RbHS (R3m, rhombohedral) was studied in HSE12s, where its computed smallest valence-to-conduction band gap at the same k-point equals 4.237 eV.
the CdSnZnO$_3$ (010) surface (P2$_1$/m, monoclinic) (4.4 Å film) was studied in r2SCAN (remark: doubtful), where its computed smallest valence-to-conduction band gap at the same k-point equals 1.807 eV.
the LaCN$_2$F (100) surface (Cmcm, orthorhombic) (5.8 Å film) was studied in optPBE-vdW, where its computed smallest valence-to-conduction band gap at the same k-point equals 2.930 eV.
the BeCdSSe (11$\bar{2}$0) surface (P3m1, trigonal) (9.5 Å film) was studied in mTASK, where its computed smallest valence-to-conduction band gap at the same k-point equals 3.269 eV.
the Mg$_2$AuGaSe$_4$ (100) surface (I$\bar{4}$2m, tetragonal) (11.9 Å film) was studied in LDA, where its computed smallest valence-to-conduction band gap at the same k-point equals 1.284 eV.
the RuPSe (010) surface (P2$_1$/c, monoclinic) (5.9 Å film) was studied in HSE06, where its computed smallest valence-to-conduction band gap at the same k-point equals 0.923 eV.
K$_2$Na$_2$HgAs$_2$ (R$\bar{3}$m, rhombohedral) was studied in WC, where its computed smallest valence-to-conduction band gap at the same k-point equals 0.609 eV.
Within HSE06, the Fr$_2$PoCl$_4$Br$_2$ (101) surface (I4/mmm, tetragonal) (12.4 Å film) is found to have a computed smallest valence-to-conduction band gap at the same k-point of 4.063 eV.